Compound & Space group & Case & Functional & Result \\
\hline
orthorhombic LaYbO$_{3}$ & Pnma & - & DFT (LDA) & total (electronic + ionic) dielectric constant (at 0 K) 30.8 \\
gaseous Rh(O)H & - & name: hydridooxorhodium & ωB97M-V//ωB97X-D3(BJ) & weight of Rh-centered 4d orbitals in the vertical-ionization hole orbital 64 %; weight of O-centered 2p orbitals in the vertical-ionization hole orbital 14 %; weight of H-centered 1s orbitals in the vertical-ionization hole orbital 12 %; weight of Rh-centered 5s orbitals in the vertical-ionization hole orbital 8 %; hole-orbital RMS radius (vertical ionisation) 1.3 Å \\